the gas-phase dissociative electron attachment e⁻ + CF3CH2OCF2CHF2 → CHF2CF2O + CF3CH2⁻, parent molecule: 1,1,2,2-tetrafluoroethyl 2,2,2-trifluoroethyl ether / B2GP-PLYP-D3(BJ)//ωB97X-D3(BJ) (remark: not checked against measurements) / thermochemical onset at 0 K 2.51 eV
the gas-phase ion-pair formation e⁻ + InMe2(OH2) → InMe2⁻ + H2O⁺ + e⁻ / ωB97M-V//ωB97X-D3(BJ) (remark: not checked against measurements) / thermochemical onset at 0 K 11.55 eV
MnF + O⁺ + 2e⁻ channel in the electron ionization of gas-phase MnOF / CCSD(T)//ωB97X-D3(BJ) (remark: not checked against measurements) / thermochemical onset at 0 K 17.46 eV
reaction Ga(AsH3)(g) + e⁻ → Ga⁻(g) + AsH3(g) / ωB97M-V//ωB97X-D3(BJ) (remark: not checked against measurements; an atom's spin-orbit lowering may be too small) / thermochemical onset at 0 K -0.09 eV
GaCl2 + F⁺ + 2e⁻ channel in the electron ionization of gas-phase GaFCl2 / ωB97M-V//ωB97X-D3(BJ) (remark: not checked against measurements) / thermochemical onset at 0 K 22.57 eV
HOSO3 + H⁺ + 2e⁻ channel in the electron ionization of gas-phase H2SO4, parent molecule: sulfuric acid / ωB97M-V//ωB97X-D3(BJ) (remark: not checked against measurements) / thermochemical onset at 0 K 18.11 eV
dissociative electron attachment to gas-phase As(O)H yielding H⁻ and AsO / r2SCAN-D4//ωB97X-D3(BJ) (remark: not checked against measurements) / thermochemical onset at 0 K 1.76 eV
dipolar dissociation (DD) channel e⁻ + AsCl3 → Cl⁻ + [AsCl2]⁺ + e⁻ (gas phase) / CCSD(T)//ωB97X-D3(BJ) (remark: not checked against measurements) / thermochemical onset at 0 K 8.21 eV